Simulation summary

HSE06@PBE run on InN, (10-10) film, about 12 Å thick, with Al for the outermost In finished: electron affinity = 4.78 eV
HSE03 run on (110)-oriented PbSn4Se5 surface (space group I4/mmm, #139), slab thickness = 6.0 Å finished: calculated band gap = 1.14 eV
GGA-PBE run on (100)-oriented SrCu2Sb2 surface (space group P4/nmm, #129), slab thickness = 4.6 Å finished: surface energy = 0.52 J/m²
GGA-PBE run on (100)-oriented Sr2Ca2SiGe surface (space group Pmn21, #31), slab thickness = 4.9 Å (remark: doubtful: it includes the strain energy of another functional's geometry) finished: surface energy = 0.56 J/m²